formula  symmetry  system  method  result
Pb2TiSnO6  Pmm2  -1.5% biaxial strain in the (001) plane  DFT (PBEsol)  longest distance from Pb to its first shell of neighbours 2.828 Å; strain normal to the (001) plane 2.600 %
PbZrO$_3$ (lead zirconate)  Amm2, #38  +1% uniaxial strain parallel to [010]  r2SCAN meta-GGA  longest distance from Pb to its first shell of neighbours 2.655 Å; mean transverse strain -0.316 %
SnPbGeSi  Pmm2, #25  under biaxial strain of +1.5% in the (001) plane  DFT (PBEsol)  longest distance from Pb to its first shell of neighbours 2.724 Å; strain normal to the (001) plane -1.431 %
PbSnSSe  Amm2, #38  -  r2SCAN meta-GGA  longest distance from Pb to its first shell of neighbours 3.017 Å
Ag$_2$PbO$_2$ (silver plumbite)  C2/c, #15  -2% uniaxial strain parallel to [100]  DFT (PBE)  longest distance from Pb to its first shell of neighbours 2.487 Å; mean transverse strain 0.778 %
Sn$_2$PbSi  Pmm2, #25  -  DFT (PBEsol)  longest distance from Pb to its first shell of neighbours 2.863 Å
AuAgPb$_3$  C2, #5  -4.5% uniaxial strain parallel to [001]  r2SCAN meta-GGA  longest distance from Pb to its first shell of neighbours 3.780 Å; mean transverse strain 2.822 %
Pb$_3$ZrTi$_2$O$_9$  Pmm2, #25  under biaxial strain of -2% in the (100) plane  r2SCAN meta-GGA  longest distance from Pb to its first shell of neighbours 2.892 Å; strain normal to the (100) plane 1.546 %
PbSn  F222, #22  -  DFT (PBEsol)  longest distance from Pb to its first shell of neighbours 3.213 Å
Pb3SnTi2O9  Pmm2  +3.6% biaxial strain in the (010) plane  DFT (PBE)  longest distance from Pb to its first shell of neighbours 2.980 Å; strain normal to the (010) plane -2.531 %
PbBiFeTiO$_6$  Imm2, #44  under biaxial strain of -0.5% in the (100) plane  r2SCAN meta-GGA  longest distance from Pb to its first shell of neighbours 2.798 Å; strain normal to the (100) plane 0.261 %
PbGe5  P21  +2% biaxial strain in the (001) plane  DFT (PBEsol)  longest distance from Pb to its first shell of neighbours 2.840 Å; strain normal to the (001) plane -1.879 %